Calculated properties

ordered Mg0.125Cd0.625Hg0.25Se [Cm, No. 8] by DFT (PBEsol) -> energy of mixing ΔE_mix (reference states: Cd3HgSe4 and Mg3HgSe4, both in space group R3m) 0.846 meV atom⁻¹